Calculated properties

| Formula | Case | Method | Remark | Result |
|---|---|---|---|---|
| single Mo atom adsorbed on Al(111) at a biaxial strain of −3% | - | RPBE | the same calculation in r2SCAN+rVV10 missed its lab check on metal adatoms; the adatom is metastable, as it's lower once it enters or rearranges the surface; functionals disagree on its spin | energy change on adsorbing an isolated atom on the surface (negative if bound) -2.840 eV |
| antipolar Pbca Hf0.5Zr0.5O2 co-doped with 3.12% Sc on the cation sublattice and 1.56% F on the anion sublattice | stress-free, one quasi-random Zr16Hf15ScO63F cell | LDA | not checked against measurements | ΔE vs. Pca2_1 -14.6 meV per formula unit |
| *H2O → *OH + *H on Ru(0001) predosed with chlorine to 6.9 atoms nm⁻² | 1.02 nm² cell | harmonic transition-state theory on rev-vdW-DF2 | this method missed its lab check on clean surfaces' barriers | log10 of the forward rate constant in s⁻¹ at 200 °C 1.5; log10 of the forward rate constant in s⁻¹ at 300 °C 3.6; log10 of the forward rate constant in s⁻¹ at 400 °C 5.1; lg(k_rev/s⁻¹) at 300 °C, site-normalised, unit coverages 8.3; log10 of the reactive sticking probability at 300 °C, assuming no blocking by the layer -7.2 |
| amorphous phase of In-Ga-Zn-O with 2:3:1 cation stoichiometry | O atom (bonded to 1 In and 2 Ga; 3.76 Å from the defect) at interstitial H (charge -1; as a hydroxyl; nearest metals Zn at 2.2 Å, In at 2.4 Å, In at 2.6 Å, In at 2.8 Å and Ga at 3.3 Å) | HSE06 on r2SCAN geometries | such values missed their lab check; a learned potential made the glass; metals trap two of the electrons, and in HSE06 such forms are almost never as stable as charge +1 | ¹⁷O quadrupole coupling C_Q (eQV_zz/h) 5.29 MHz |